At the r2SCAN level, Zr10Ga3Sb3 [P-62m] shows an Im ε_inter at ħω = 0.5 eV of 41, an Im ε_inter at ħω = 0.75 eV of 34, an Im ε_inter at ħω = 1 eV of 27, an Im ε_inter at ħω = 1.25 eV of 26, an Im ε_inter at ħω = 1.5 eV of 26 and an Im ε_inter at ħω = 2 eV of 22.